Calculated properties

La2Cu15Ag2 in R-3m was studied in r2SCAN, where its intensity reflection coefficient at 450 nm equals 53 %, its intensity reflection coefficient at 550 nm equals 58 %, its intensity reflection coefficient at 633 nm equals 66 % and its intensity reflection coefficient at 650 nm equals 69 %. In3Sn3Bi in P-1 was studied in r2SCAN, where its resistivity–mean free path product along the worst axis equals 17.4 ×10⁻¹⁶ Ω m². Hg2CrF8 in C2/m was studied in HSE06, where its calculated direct band gap equals 2.76 eV and its calculated Eg (with SOC) equals 2.62 eV. Within HSE06, AcTc2O8Br in C2/m is found to have a calculated direct band gap of 3.11 eV, a calculated Eg (with SOC) of 2.91 eV and a calculated smallest direct gap including spin–orbit coupling (SOC) of 2.97 eV. β-SbO2 was studied in r²SCAN shifted to the HSE06 gap, where its direct absorption onset at α = 1 μm⁻¹ equals 4.00 eV, its calculated optical absorption onset relative to Eg equals 0.49 eV, its direct absorption onset at α = 10 μm⁻¹ equals 4.63 eV, its 589 nm absorption coefficient due to k-conserving transitions equals 0.00 per μm and its ideal PCE at 0.5 μm absorber thickness (direct transitions only) equals 0.3 %. Within r²SCAN+rVV10, C16H12Cl4N2 in P2_1/c is found to have a ⟨V_Bader⟩(C) of 9.7 Å3, a ⟨V_Bader⟩(H) of 6.5 Å3, a ⟨V_Bader⟩(N) of 14.8 Å3 and a ⟨V_Bader⟩(Cl) of 30.1 Å3. Within r2SCAN, SrMg3Al in P2_1/m (remark: metallic, and in good metals electrons carry most of the heat) is found to have a bulk-to-shear modulus ratio of 1.56, a longitudinal sound velocity of 5.20 km/s, a transverse wave speed cT of 3.06 km/s, an average speed of sound of 3.39 km/s, a Debye temperature θD of 335 K and a κ_min of 0.69 W m⁻¹ K⁻¹. LaPtCu4 in F-43m was studied in r2SCAN, where its imaginary part of the dielectric constant due to interband transitions at 0.5 eV equals 80, its imaginary part of the dielectric constant due to interband transitions at 0.75 eV equals 43, its imaginary part of the dielectric constant due to interband transitions at 1 eV equals 48, its imaginary part of the dielectric constant due to interband transitions at 1.25 eV equals 32, its imaginary part of the dielectric constant due to interband transitions at 1.5 eV equals 11 and its imaginary part of the dielectric constant due to interband transitions at 2 eV equals 13.